Calculated properties

Pd8Zn2P (P4/mmm), Hg on the Zn site, site fraction 1/8 / vdW-DF3-opt1 (remark: doubtful: it includes the strain energy of another functional's geometry) / substitution energy E_sub 0.67 eV
La2ZnN2 (I4/mmm), C on the N site, site fraction 1/10 / PBEsol / substitution energy E_sub 2.51 eV
ZrPt2S3Se3 (P3m1), Te on the Se site (site 2 of 3), site fraction 1/12 / r²SCAN+rVV10 / substitution energy E_sub 0.29 eV
Mg2ZrTiN4 (P2/m), P on the N site (next to 3 Mg, 1 Ti and 2 Zr), site fraction 1/16 / HSE06 / substitution energy E_sub 3.43 eV
La3Au3Sb4 (I-43d), P substituting for Sb, 1 in 16 / r²SCAN+D4+SOC (remark: doubtful: it includes the strain energy of another functional's geometry) / substitution energy E_sub 0.53 eV
Si7C3Ge4 (P1), Sn on the Si site (site 6 of 7), site fraction 1/14 / PET-OMat-S (machine-learned potential) / substitution energy E_sub 0.56 eV
Ti5Si3 (P63/mcm), Cd substituting for Si, 1 in 12 / r2SCAN / substitution energy E_sub 2.94 eV
Nb2C (Pnma), V substituting for Nb (site 2 of 2), 1 in 16 / PBEsol / substitution energy E_sub 0.34 eV
YRu2Zn2C (P4/mmm), N on the C site, site fraction 1/4 / PBEsol / substitution energy E_sub -0.60 eV
Au7Ag5 (C2/m), Pd on the Ag site (next to 5 Ag and 7 Au), site fraction 1/15 / r2SCAN (remark: doubtful) / substitution energy E_sub -0.18 eV
L12 MnPt3 (Pm-3m), Li on the Mn site, site fraction 1/8 / MACE-MPA-0 (machine-learned potential) / substitution energy E_sub 0.05 eV
ordered Hg0.4Zn0.6S (Cm), Au on the Zn site (site 3 of 3), site fraction 1/9 / HSE06 (remark: doubtful: it includes the strain energy of another functional's geometry) / substitution energy E_sub 3.27 eV
NiAs-type MgTe, Ta on the Mg site, site fraction 1/36 / r2SCAN / substitution energy E_sub 3.07 eV
Rb2ZnGeSe4 (I-42m), Al substituting for Zn, 1 in 4 / r²SCAN+D3(BJ) / substitution energy E_sub 0.24 eV
GaAl2P2Sb (Imm2), Se on the Sb site, site fraction 1/5 / r²SCAN+SOC (remark: doubtful: it includes the strain energy of another functional's geometry) / substitution energy E_sub -0.38 eV
CdI2 (P-3m1), Cl on the I site (site 2 of 5), site fraction 1/30 / r²SCAN+D3(BJ) / substitution energy E_sub -0.56 eV
V3CoNi2Si3 (P3m1), As substituting for Si (site 2 of 3), 1 in 12 / WC (remark: doubtful: it includes the strain energy of another functional's geometry) / substitution energy E_sub 0.54 eV
Y3AlO6 (Cmc21), Cd on the Al site, site fraction 1/4 / r²SCAN+rVV10 (remark: doubtful: it includes the strain energy of another functional's geometry) / substitution energy E_sub 7.48 eV
Sc3Rh (Pnma), Ti on the Sc site (12-fold site), site fraction 1/24 / MACE-MPA-0 (machine-learned potential) / substitution energy E_sub 0.56 eV
IrPd7 (Fm-3m), Co substituting for Ir, 1 in 4 / r2SCAN (remark: doubtful) / substitution energy E_sub -0.51 eV
Pt2SSeTe2 (P-3m1), As on the S site, site fraction 1/6 / rev-vdW-DF2 / substitution energy E_sub -0.20 eV
MnFe2Pt2Ni (P4/mmm), Al on the Fe site (site 3 of 3), site fraction 1/16 / PBEsol (remark: not the ground state) / substitution energy E_sub -1.67 eV
HfZr3Se6Te2 (P3m1), P on the Se site (site 2 of 6), site fraction 1/18 / rVV10 / substitution energy E_sub 1.22 eV
Cu2Al3 (P-3m1), Sn substituting for Cu, 1 in 12 / PET-OMat-S (machine-learned potential) / substitution energy E_sub 2.63 eV
stannite Cu2HgGeS4 (I-42m), Pt on the Hg site, site fraction 1/4 / HSE06 (remark: doubtful: it includes the strain energy of another functional's geometry) / substitution energy E_sub 0.96 eV
Mg2CdZn2O5 (Imm2), Mn on the Zn site (site 1 of 2), site fraction 1/10 / r²SCAN+rVV10 (remark: doubtful: it includes the strain energy of another functional's geometry) / substitution energy E_sub -0.48 eV
SrLa2InN (P2/m), Ga on the In site, site fraction 1/6 / PBEsol / substitution energy E_sub 0.37 eV
Ag4Si (Cc), Al substituting for Si, 1 in 6 / HSE06 / substitution energy E_sub 0.03 eV
Sb4Te3 (R-3m), vanadium on the Sb site (6-fold site), site fraction 1/16 / HSE06 (remark: doubtful: it includes the strain energy of another functional's geometry) / substitution energy E_sub -1.89 eV
MgIr2Sn2 (P2/c), Sb on the Sn site (4-fold site), site fraction 1/12 / PET-OMat-S (machine-learned potential) / substitution energy E_sub 0.18 eV
MgHg2Zn3Te6 (P3m1), Cd on the Hg site (site 2 of 2), site fraction 1/8 / r²SCAN+D3(BJ)-ATM / substitution energy E_sub -0.73 eV
CdHg2SeTe2 (C2), Al on the Cd site, site fraction 1/4 / HSE06 (remark: doubtful: it includes the strain energy of another functional's geometry) / substitution energy E_sub 0.86 eV